Compound; Symmetry; System; Method; Remark; Result
clean Si(100)-p(2×2) with buckled dimers; -; "surface Si atom (bonded to 3 Si, and to O of the adsorbate; 0.3 Å below the adsorbate-free surface's top heavy atom) beside reacted SiMe3(OH) (split into C3H9Si (on Si) and OH (on Si)), coverage 0.85 per nm²"; r2SCAN on r2SCAN+rVV10 geometries; other products may be lower; "ground-state Bader charge of Si 0.91 e; final-state Bader charge of Si, including the core-hole charge -0.23 e"
α-quartz SiO2; P3221; F on O's site next to a vacancy of O, charge -1; r²SCAN; -; "atoms-in-molecules (AIM) charge of one silicon atom 2.9 Å from the defect's center 2.47 e; atoms-in-molecules (AIM) charge of one oxygen atom 3.0 Å from the defect's center -1.61 e; atoms-in-molecules (AIM) charge of one oxygen atom 3.1 Å from the defect's center -1.62 e; atoms-in-molecules (AIM) charge of one oxygen atom 3.3 Å from the defect's center -1.62 e; partial charge q from Bader analysis of one Si atom 3.8 Å away from the defect center, the lower in signed value of 2 types there 2.40 e; partial charge q from Bader analysis of one Si atom 3.8 Å away from the defect center, the higher in signed value of 2 types there 3.22 e"